DFT results

## N_O defect in a-In-Zn-O (In/Zn = 1/2), O site, original bond lengths Zn–O 2.00 Å, In–O 2.08 Å, Zn–O 2.09 Å, In–O 2.09 Å
hybrid DFT (HSE06) results
remark: a learned potential made the glass; not checked against measurements, and a related check on crystals missed; a single hole may be bound too weakly; one site in one model; may include the glass's own relaxation; includes a lasting rearrangement of the glass
transition level below conduction band (+1/0): 0.06 eV
transition level below conduction band (0/-1): 0.61 eV
transition level above valence band (+1/0): 2.04 eV
transition level above valence band (0/-1): 1.49 eV

## Cl on O's site in amorphous In-Ga-Zn oxide (In:Ga:Zn = 3:2:1), at an O site originally bonded to Ga at 1.82 Å, Zn at 1.88 Å, In at 2.14 Å
HISS results
remark: a learned potential made the glass; not checked against measurements; one site in one model
transition level below conduction band (+1/-1): -0.81 eV

## self-trapped holes (a peroxide at charge +2) in amorphous In-Ga-Zn oxide (In:Ga:Zn = 1:4:1), on atoms within a few Å of an O site at the top of the valence band, originally bonded to Ga at 1.82 Å, Zn at 2.00 Å, In at 2.12 Å
DFT (r2SCAN) results
remark: a learned potential made the glass; not checked against measurements, and a related check on crystals missed; a single hole may be bound too weakly; one site in one model; the holes would rather be in the valence band
transition level below conduction band (+2/+1): 2.21 eV
transition level below conduction band (+1/0): 1.82 eV
transition level above valence band (+2/+1): -0.53 eV
transition level above valence band (+1/0): -0.14 eV

## molecule of O₂ occupying an interstice of an amorphous InGaZnO₄ network quenched at 270 kelvin per picosecond, void-adjacent site where it sits as triplet O₂ in charge state 0, one O not bonded to any metal, the other bonded to In at 2.52 Å
DFT (r2SCAN) results
remark: a learned potential made the glass; not checked against measurements, and a related check on crystals missed; one site in one model; in a larger cell the conduction band may take its electrons
transition level below conduction band (0/-2): 0.20 eV
transition level below conduction band (-1/-2): -0.03 eV

## one H atom captured in an O vacancy in a-InGaZnO_x (In:Ga:Zn = 1:2:1), mean over 4 sites with 1 In + 1 Ga + 1 Zn around the site
hybrid DFT (HSE06) results
remark: a learned potential made the glass; not checked against measurements; the RPA puts such levels lower in energy; some of its traps are shallow in r2SCAN, and may ionise in a larger cell
transition level below conduction band (+1/-1): -0.54 eV
transition level below conduction band (+1/-1, after any downhill hop at each charge): -0.54 eV

## vacancy of B in free-standing monolayer h-BN
r2SCAN+rVV10 + SOC results
remark: the conduction band edge is a weakly bound state; such values missed their lab check
transition level below conduction band (0/-1): 3.48 eV
transition level below conduction band (-1/-2): -0.36 eV

## self-trapped holes (a peroxide at charge +2) in amorphous In-Zn oxide (In:Zn = 1:3), on atoms within a few Å of an O site at the top of the valence band, originally bonded to Zn at 1.93 Å, Zn at 2.03 Å, In at 2.09 Å
DD-PBE0 results
remark: a learned potential made the glass; not checked against measurements, and a related check on crystals missed; one site in one model
transition level below conduction band (+2/0): 1.10 eV
transition level above valence band (+2/0): 1.54 eV

## an O vacancy in amorphous In-Zn oxide (In:Zn = 1:5), mean over samples
DFT (r2SCAN) results
remark: a learned potential made the glass; not checked against measurements; the RPA puts such levels lower in energy; some of its traps are shallow in r2SCAN, and may ionise in a larger cell
transition level below conduction band (+2/0, between each charge's most stable site): -0.55 eV

## doubly H-occupied O vacancy in amorphous indium gallium oxide (In/Ga = 2/1), average over sites
hybrid DFT (HSE06) results
remark: a learned potential made the glass; not checked against measurements; the RPA puts such levels lower in energy
transition level below conduction band (+2/0): -0.92 eV
transition level below conduction band (+2/0, after any downhill hop at each charge): -0.89 eV

## oxygen vacancy in amorphous indium–gallium oxide (In:Ga atomic ratio 1:5), mean of the samples
HISS results
remark: a learned potential made the glass; not checked against measurements
transition level below conduction band (+2/0, between each charge's most stable site): 0.34 eV

## N on O's site in amorphous In-Ga oxide (In:Ga = 1:2), at an O site originally bonded to Ga at 1.88 Å, Ga at 1.91 Å, Ga at 1.95 Å
hybrid DFT (HSE06) results
remark: a learned potential made the glass; not checked against measurements, and a related check on crystals missed; the RPA puts such levels lower in energy; one site in one model
transition level below conduction band (+1/-1): 1.09 eV

## N on O's site in amorphous In-Ga oxide (In:Ga = 3:1), at an O site originally bonded to Ga at 1.93 Å, Ga at 1.93 Å, In at 2.13 Å
DD-PBE0 results
remark: a learned potential made the glass; not checked against measurements, and a related check on crystals missed; a single hole may be bound too weakly; one site in one model
transition level below conduction band (+1/0): 0.42 eV
transition level below conduction band (0/-1): 0.95 eV
transition level above valence band (+1/0): 2.59 eV
transition level above valence band (0/-1): 2.05 eV

## interstitial O in amorphous Ga2O3, at a site where it rests at charge 0 as a peroxide ion, with O bonded to Ga at 1.95 Å, Ga at 1.97 Å, and O bonded to Ga at 1.91 Å, Ga at 2.03 Å
HSE06 (relaxed in HSE06) results
remark: a learned potential made the glass; not checked against measurements, and a related check on crystals missed; the RPA puts such levels lower in energy; one site in one model
transition level below conduction band (0/-2): 1.62 eV

## nitrogen-on-oxygen substitutional defect in amorphous indium-gallium-zinc oxide (In:Ga:Zn molar ratio of 1:1:2), oxygen site, nearest neighbors in the defect-free cell: Ga 1.90 Å, Zn 2.08 Å, In 2.09 Å, Zn 2.25 Å
HISS results
remark: a learned potential made the glass; not checked against measurements, and a related check on crystals missed; one site in one model
transition level below conduction band (+1/-1): 1.92 eV
transition level above valence band (+1/-1): 1.45 eV

## nitrogen-on-oxygen substitutional defect in amorphous indium-gallium-zinc oxide (In:Ga:Zn molar ratio of 2:3:1), O site, originally CN = 3 with r(O–Ga) = 1.84, 1.87 Å and r(O–In) = 2.07 Å
DD-PBE0 results
remark: a learned potential made the glass; not checked against measurements, and a related check on crystals missed; one site in one model
transition level below conduction band (+1/-1): 1.82 eV
transition level above valence band (+1/-1): 1.88 eV

## self-trapped holes (a peroxide at charge +2) in amorphous In-Ga-Zn oxide (In:Ga:Zn = 4:2:3), on atoms within a few Å of an O site at the top of the valence band, originally bonded to Ga at 1.83 Å, Zn at 1.89 Å, Zn at 1.92 Å
hybrid DFT (HSE06) results
remark: a learned potential made the glass; not checked against measurements, and a related check on crystals missed; a single hole may be bound too weakly; one site in one model
transition level below conduction band (+2/+1): 0.94 eV
transition level below conduction band (+1/0): 1.84 eV
transition level above valence band (+2/+1): 1.20 eV
transition level above valence band (+1/0): 0.30 eV

## fluorine-on-oxygen substitutional defect in amorphous indium-gallium-zinc oxide (In:Ga:Zn molar ratio of 5:1:3), former O site (originally 3 × In at 2.07/2.23/2.34 Å, 1 × Zn at 2.15 Å)
HISS results
remark: a learned potential made the glass; not checked against measurements; one site in one model; may include the glass's own relaxation; includes a lasting rearrangement of the glass
transition level below conduction band (+1/-1): -0.85 eV

## interstitial O in amorphous Ga-Zn oxide (Ga:Zn = 1:1), at a site where it rests at charge 0 as a peroxide ion, with O bonded to Zn at 1.99 Å, Ga at 2.01 Å, and O bonded to Ga at 1.89 Å
hybrid DFT (HSE06) results
remark: a learned potential made the glass; not checked against measurements, and a related check on crystals missed; a single hole may be bound too weakly; one site in one model; includes a lasting rearrangement of the glass
transition level below conduction band (0/-1): 1.10 eV
transition level below conduction band (-1/-2): 1.61 eV
transition level above valence band (0/-1): 1.82 eV
transition level above valence band (-1/-2): 1.31 eV

## interstitial O₂ molecule in a-InZnO with In:Zn = 5:1, adjacent to a void, where the charge 0 state is a triplet O₂ molecule with no metal bound to either O
HSE06 (relaxed in HSE06) results
remark: a learned potential made the glass; not checked against measurements, and a related check on crystals missed; one site in one model; includes a lasting rearrangement of the glass
transition level below conduction band (0/-1): 0.47 eV
transition level below conduction band (-1/-2): 0.45 eV

## nitrogen-on-oxygen substitutional defect in amorphous indium-gallium-zinc oxide (In:Ga:Zn molar ratio of 4:1:1), host O site with Ga/Zn/In/In neighbours originally at 1.98/2.05/2.11/2.21 Å
DFT (r2SCAN) results
remark: a learned potential made the glass; not checked against measurements, and a related check on crystals missed; the RPA puts such levels lower in energy; one site in one model; may include the glass's own relaxation; includes a lasting rearrangement of the glass
transition level below conduction band (+1/-1): 0.44 eV

## nitrogen-on-oxygen substitutional defect in amorphous indium-gallium-zinc oxide (In:Ga:Zn molar ratio of 1:3:2), O site with bonds of 1.79 Å to Ga, 1.94 and 2.10 Å to Zn and 2.41 Å to In before substitution
hybrid DFT (HSE06) results
remark: a learned potential made the glass; not checked against measurements, and a related check on crystals missed; a single hole may be bound too weakly; one site in one model; includes a lasting rearrangement of the glass
transition level below conduction band (+1/0): 0.80 eV
transition level above valence band (+1/0): 2.01 eV

## H at an interstitial site in amorphous Ga-Zn oxide (Ga:Zn = 5:1 at. ratio), 174-atom supercell, sample 5
HISS results
remark: a learned potential made the glass; not checked against measurements
transition level below conduction band (+1/-1, between each charge's most stable site, counting only the hydride at -1): 0.32 eV
transition level below conduction band (+1/-1, between each charge's most stable site): 0.35 eV

## N on O's site in amorphous In-Ga-Zn oxide (In:Ga:Zn = 2:1:2), at an O site originally bonded to Zn at 1.97 Å, In at 2.04 Å, In at 2.09 Å
DD-PBE0 results
remark: a learned potential made the glass; not checked against measurements, and a related check on crystals missed; a single hole may be bound too weakly; one site in one model
transition level below conduction band (+1/0): 1.20 eV
transition level below conduction band (0/-1): 0.40 eV
transition level above valence band (+1/0): 2.02 eV
transition level above valence band (0/-1): 2.82 eV

## an O vacancy in amorphous In-Ga-Zn oxide (In:Ga:Zn = 2:1:3), 162-atom sample no. 6
DD-PBE0 results
remark: a learned potential made the glass; not checked against measurements
transition level below conduction band (+2/0, between each charge's most stable site): -0.10 eV